Calculated properties

1. F diffusion along the Σ11 (113)[1-10] symmetric tilt grain boundary in bcc Mo: RPBE (remark: the same calculation in r2SCAN missed its lab check) relative stability of substitutional F (energy above the lowest-energy F state there) 0.60 eV, energy of the F interstitial relative to the lowest-energy F configuration there 0.00 eV
2. lattice diffusion of F in Rh: RPBE (remark: the same calculation in r2SCAN missed its lab check) relative stability of substitutional F (energy above the lowest-energy F state there) 0.00 eV, relative energy of the substitutional F–vacancy pair on Rh sites, referenced to the most stable F state there 0.68 eV, energy of the F interstitial relative to the lowest-energy F configuration there 1.52 eV